DFT results

Calculations on Li2InAlTe4 (I-4) with DFT-PBE yield a hole effective mass (harmonic mean over directions) of 0.388 m₀.
With DFT-PBEsol, we obtain for CrMn2Te3 (C2/m) a DOS within ~0.4 eV of E_F of 0.594 states/eV per atom, a spin polarization near the Fermi level of -40.03 % and a largest on-site spin moment of 3.692 μB.
Calculations on Cu2ClI (P3m1) with GFN1-xTB (tight binding) yield a volume per atom of 25.3 A^3/atom.
With DFT (LDA), we obtain for PbCNi3 (Pm-3m) a DOS within ~0.2 eV of E_F of 0.655 states/eV per atom, a G_VRH of 53.88 GPa, a VRH Young's modulus of 149.2 GPa, a single-crystal elastic constant C11 of 339.9 GPa, a single-crystal elastic constant C12 of 151.6 GPa and a single-crystal elastic constant C44 of 36.41 GPa.
With DFT-PBEsol, we obtain for KSc2AgO4 (C2/m) (-3% uniaxial strain along [100]) a volume per atom of 12.9 A^3/atom.
With DFT-PBE, we obtain for TaVO5 (Pmn21) (-3% biaxial strain in the (100) plane) a longest Ta bond length in the first coordination shell of 2.064 Å and an out-of-plane strain ε_⊥ for the (100) orientation of 2.414 %.
Calculations on TaCrAlC (P-3m1) with DFT-PBEsol yield a volume per atom of 12.6 A^3/atom.
With HSE06@PBE, we obtain for SnWO5 (I4mm) a theoretical energy band gap of 3.88 eV.
With MACE-MPA-0 (machine-learned potential), we obtain for Hf3VO8 (Amm2) a volume per atom of 11.0 A^3/atom.
With DFT-r2SCAN, we obtain for BaCd (Pm-3m) a volume per atom of 38.1 A^3/atom.
With PET-MAD-S 1.6 (machine-learned potential), we obtain for InGaSb2 (R-3m) a lowest optical-branch frequency at the BZ center (negative for an imaginary mode) of 60.46 cm⁻¹.
With RPBE, we obtain for LaBiFe2O6 (R32) a DOS within ~0.2 eV of E_F of 0.513 states/eV per atom, a spin polarization near the Fermi level of -53.45 % and a largest on-site spin moment of 2.875 μB.